{"formula": "Ca3NbN3", "sg": "Cmcm", "xc": "r²SCAN", "energy above the convex hull [meV/atom]": 5, "atomization energy per atom [eV atom⁻¹]": 5.07, "theoretical density [g cm⁻³]": 3.55}
{"formula": "Sr2V3O8", "sg": "No. 12", "xc": "r2SCAN+U", "energy separation between the spin-up and spin-down valence band maxima [eV]": 1.60, "energy of the other spin channel's band edge above the conduction band minimum [eV]": 0.68}
{"formula": "Li2CdSb", "sg": "No. 225", "xc": "r²SCAN", "unscreened intraband plasma energy [eV]": 6.34, "lowest volume plasmon energy E_p [eV]": 1.37, "interband threshold energy E_ib [eV]": 1.24, "transparency bandwidth above the plasmon resonance [eV]": 0.00, "solar-weighted absorptance of an optically thick sample [%]": 41, "T_lum (film thickness 10 nm) [%]": 16}
{"formula": "Bi2AuSe2", "sg": "No. 11", "xc": "r2SCAN+rVV10", "density of states at the Fermi level with spin-orbit coupling [per eV per atom]": 0.23}
{"formula": "NiPtGe2", "sg": "No. 26", "xc": "r²SCAN", "atomic volume [A^3/atom]": 14.8}
{"formula": "PuOCl2", "sg": "No. 71", "xc": "r2SCAN+rVV10", "hole effective mass parallel to the layers [mₑ]": 1.6, "hole density-of-states effective mass [mₑ]": 2.8, "N_V (300 K) [cm⁻³]": 1.2e+20, "VB1–VB2 splitting in the spin channel of the VBM [eV]": 0.00, "splitting between the highest spin-up and highest spin-down valence states [eV]": 1.43}
{"formula": "Y4AsTe2S", "sg": "P2/m", "xc": "r2SCAN+rVV10", "incompressibility [GPa]": 78}
{"formula": "PtBi2Te", "sg": "Pnma", "xc": "r2SCAN+rVV10", "Pt 5d contribution to N(E_F) in states per eV per Pt atom": 0.19, "Bi 6s contribution to N(E_F) in states per eV per Bi atom": 0.022, "Bi 6p contribution to N(E_F) in states per eV per Bi atom": 0.28, "Te 5s contribution to N(E_F) in states per eV per Te atom": 0.017, "Te 5p contribution to N(E_F) in states per eV per Te atom": 0.14}
{"formula": "RaCoCm2S5", "sg": "I4/mcm", "xc": "r²SCAN", "formation energy from the elements [eV atom⁻¹]": -1.91}
{"formula": "Na2LiCe3S6", "sg": "No. 12", "xc": "r²SCAN", "hole eff. mass (b direction) [mₑ]": 20, "m*_h,a [mₑ]": 20}
{"formula": "NaRhF4", "sg": "No. 14", "xc": "r²SCAN", "nearest-neighbour bond length d(Rh–F) [Å]": 1.96, "nearest-neighbour bond length d(Na–F) [Å]": 2.21}
{"formula": "Li4HoEr3S8", "sg": "R-3m", "xc": "r²SCAN", "in-plane (ab) electron effective mass [mₑ]": 0.45, "effective electron mass in the c direction [mₑ]": 0.58}
{"formula": "Zr2N", "sg": "No. 141", "xc": "r²SCAN", "zirconium electric field gradient (V_zz) [×10²¹ V/m²]": 10.2, "asymmetry parameter η of the Zr EFG tensor": 0.61, "Zr quadrupolar coupling constant C_Q (absolute value) [MHz]": 43.6, "highest Zr NQR frequency [MHz]": 12.3, "nitrogen electric field gradient (V_zz) [×10²¹ V/m²]": 0.39, "asymmetry parameter η of the N EFG tensor": 0.00}
{"formula": "SrMoAsO6", "sg": "P312", "xc": "r2SCAN+U", "atomic volume [A^3/atom]": 13.4}
{"formula": "C8H5FeNO2S", "sg": "No. 2", "xc": "r2SCAN+rVV10", "effective mass of holes at 19° to the ac-plane normal [mₑ]": 11, "effective mass of holes in a direction inclined at 19° to [1−10] [mₑ]": 41}
{"formula": "Ta2Ru3Si2", "sg": "R3m", "xc": "r²SCAN", "energy above the convex hull [meV/atom]": 28, "atomization energy per atom [eV atom⁻¹]": 6.92, "theoretical density [g cm⁻³]": 11.19, "spin-orbit-corrected formation energy per atom [eV atom⁻¹]": -0.620}